Computed values

crystal; symmetry; system; method; remark; result
ordered W0.5Mo0.5Si2; P4/mmm; -; PW91; -; mean density of states in a window of roughly ±0.4 eV centred on E_F 0.134 states/eV per atom
Cu2Sb; P4/nmm; Pb substituting for Sb, 1 in 8; DFT (PBEsol); -; mean density of states in a window of roughly ±0.4 eV centred on E_F 0.291 states/eV per atom
Chevrel-phase Mo6SnS8; -; neutral H at an interstitial site, simulation box of 30 atoms; DFT (PBE); doubtful; mean density of states in a window of roughly ±0.4 eV centred on E_F 0.401 states/eV per atom
A15 Cr3Si; -; -; r2SCAN meta-GGA; -; mean density of states in a window of roughly ±0.4 eV centred on E_F 0.671 states/eV per atom
CdSnHg2Te2S2; P4/mmm; -; DFT (PBEsol); -; mean density of states in a window of roughly ±0.4 eV centred on E_F 0.276 states/eV per atom
Hf2ZrCN2; P-3m1; neutral C vacancy, 24-atom cell; revPBE; -; mean density of states in a window of roughly ±0.4 eV centred on E_F 0.290 states/eV per atom
Mn2NiAuSb2; R3m; -; r2SCAN meta-GGA; -; "mean density of states in a window of roughly ±0.4 eV centred on E_F 0.194 states/eV per atom; spin polarization near the Fermi level 67.31 %; max. atomic spin moment m_s 4.077 Bohr magnetons"
C15 HfW2; Fd-3m; Sc substituting for Hf, 1 in 8; DFT-LDA; -; mean density of states in a window of roughly ±0.4 eV centred on E_F 0.517 states/eV per atom
Zr2Ti2Mg3Cd; I4mm; Ta at the Zr position (site 2 of 2), 25% Ta doping; MS2; -; mean density of states in a window of roughly ±0.4 eV centred on E_F 0.684 states/eV per atom
HfTa2C3; P-3m1; neutral Ta vacancy, simulation box of 24 atoms; DFT-LDA; -; mean density of states in a window of roughly ±0.4 eV centred on E_F 0.255 states/eV per atom
NbW2MoSe8; P-6m2; -; optB88-vdW; -; mean density of states in a window of roughly ±0.4 eV centred on E_F 0.241 states/eV per atom
Ag7In3; P3m1; Sn substituting for In (site 3 of 3), 16.7% Sn; PBE+D3; -; mean density of states in a window of roughly ±0.4 eV centred on E_F 0.321 states/eV per atom
Mg2ZnAs2P4; P-42m; -; DFT (PBE); -; mean density of states in a window of roughly ±0.4 eV centred on E_F 0.265 states/eV per atom
SnSi7; P3m1; As substituting for Sn, 1 in 4; GFN1-xTB (tight binding); -; mean density of states in a window of roughly ±0.4 eV centred on E_F 0.174 states/eV per atom
Ni3Sn; P63/mmc; -; DFT (PBEsol); -; mean density of states in a window of roughly ±0.4 eV centred on E_F 0.746 states/eV per atom
Ni7Sn4; P-6m2; neutral Ni vacancy (site 2 of 4), simulation box of 33 atoms; AM05; -; mean density of states in a window of roughly ±0.4 eV centred on E_F 0.613 states/eV per atom